- GaN(0001) with its top Ga layer fully capped by NH₂ and NH₃ in a 3:1 ratio, C atom (in C5HF6O2, which has no bond to the surface; bonded to 3 F and C; one of 2 alike) of reacted hexafluoroacetylacetone (enol) (split into C5HF6O2 (with no bond to the surface) and H (on N)), coverage = 0.95/nm2: HSE06 ΔSCF on r²SCAN+rVV10 geometries (remark: not checked against measurements; the slab has an unscreened polarization field; other products may be lower) core-level C 1s binding-energy shift relative to C bonded to 3 F and C in gaseous Hhfac, a mean over 2 such atoms -2.89 eV
- reaction Ni(dmap)2* → Ni(dmap)* + dmap* on Al/Ni-terminated NiAl(110) precovered with 4.9 C2H5 per nm², 1.64 nm² cell, dmap: 1-dimethylamino-2-propoxide: optB88-vdW//rev-vdW-DF2 (remark: the same calculation in rev-vdW-DF2 missed its lab check on clean surfaces' barriers; the layer rearranges into a higher form than its reference, and a lower one may exist; the saddle is mainly another motion than the bond's breaking; DFT didn't follow the whole path) activation barrier relative to the adsorbed reactant 0.89 eV
- Zn₂SnO₄ (space group P4₁22, no. 91), substitutional Ni on the Sn site (NiSn): r2SCAN Ni–O nearest-neighbour bond length for charge 0 1.90 angstrom, displacement of Ni from the lattice site in charge state 0 0.07 angstrom, Ni–O nearest-neighbour bond length for charge -1 1.91 angstrom, displacement of Ni from the lattice site in charge state -1 0.05 angstrom, Ni–O nearest-neighbour bond length for charge -2 2.05 angstrom, displacement of Ni from the lattice site in charge state -2 0.02 angstrom
- H-passivated Si(100)-2×1 surface made up of H–Si–Si–H dimers, band of the C-C stretch of CH bonded to two C and Hf (mixed with the bend of CH bonded to two C and Hf; C-C stretch of CH3 bonded to C; the highest in wavenumber of 3 such; 2 modes per cell) at the reacting site after the step Si-H* + Hf(MeCp)2Me(OMe) → Si-Hf(MeCp)2(OMe)* + CH4, lateral cell size 1.2 nm²: PBEsol (remark: not checked against measurements; the product may have lower forms) IR intensity per cell with the field normal to the surface 7.8 km/mol
- loss of one H atom from adsorbed CH₃CHCH to the Ir(100) surface, leaving CH₃CCH* and H*: harmonic transition-state theory on optB88-vdW//rev-vdW-DF2 (remark: the same calculation in rev-vdW-DF2 missed its lab check on barriers) log10 of the forward rate constant in s⁻¹ at 200 °C 12.6, log10 of the forward rate constant in s⁻¹ at 300 °C 12.7, log10 of the forward rate constant in s⁻¹ at 400 °C 12.7, log10 of the reverse rate constant in s⁻¹ at 300 °C, per site at unit coverages 3.6
- InP (F-43m) with N replacing 3.12% of the P atoms (6.1×10²⁰ cm⁻³), periodic doping, neutral charge state, lattice vectors held at pristine r2SCAN+rVV10 values, SOC off: TASK on r²SCAN geometries (remark: not checked against measurements) host-band free-carrier count per dopant 0.00
- zinc-blende ZnS (space group F4̄3m, no. 216), Ag–H defect pair (Ag_Zn–Hᵢ), charge 0, atom: S with 3 Zn at 2.29 to 2.31 Å and 1 Ag at 2.42 Å, 2.4 Å from the defect: HSE06 ΔSCF on r²SCAN geometries (remark: such values missed their lab check, which had only other elements) S 2p core-level shift (CLS) referenced to the ideal bulk crystal -0.34 eV
- YAl₃N₄ (space group Cm, no. 8), substitutional Ba on the Y site (BaY), ordered alloy: DD-RSH-CAM (remark: this method missed its lab check) maximum stable charge state 1 e, lowest thermodynamically stable charge state -1 e
- Hacac adsorbed on Al/Cu-terminated η2-CuAl(001) (axes b < c < a), Hacac: acetylacetone (enol): RPBE//rev-vdW-DF2 (remark: the same calculation in rev-vdW-DF2 missed its lab check on binding energies) harmonic-oscillator adsorption free energy at 10 Pa, 200 °C 0.47 eV, harmonic-oscillator adsorption free energy at 10 Pa, 300 °C 0.78 eV, harmonic-oscillator adsorption free energy at 10 Pa, 400 °C 1.09 eV
- GaAs (F-43m) with Pb on 3.12% of the Ga sites (6.9×10²⁰ cm⁻³), periodic array of neutral dopants, at the undoped r2SCAN lattice, no spin-orbit coupling: LAK on r²SCAN geometries (remark: not checked against measurements; its carriers are neither clearly free nor bound) change in VBM energy due to doping, with the host atom cores as reference 0.008 eV, Bloch character retained by the valence band edge 98 %, Pb share of the VB edge 1.4 %, VBM exchange splitting ΔE_ex (minority − majority) 0.019 eV
- polar orthorhombic (Pca21) HfO2 with Mg on 6.25% of the cation sites and compensating vacancies on 3.12% of the O sites, (111) film at -2% biaxial strain, one quasi-random Hf30Mg2O62 cell, single domain, axis 1 the long one and 3 along the polarization as counted from fluorite: r2SCAN (remark: not checked against measurements) piezoelectric modulus d33,f of a laterally clamped film along the surface normal -3.11 pm/V
- gaseous CrO2(OiPr)2, name: diisopropoxodioxochromium: binary-encounter-Bethe (BEB) theory on G0W0 levels//ωB97X-D3(BJ) (remark: not checked against measurements) total electron ionization cross section at 12 eV 0.314 Å², total electron ionization cross section at 15 eV 2.30 Å², total electron ionization cross section at 20 eV 7.82 Å², total electron ionization cross section at 30 eV 16.3 Å², total electron ionization cross section at 50 eV 24.1 Å², total electron ionization cross section at 70 eV 26.3 Å²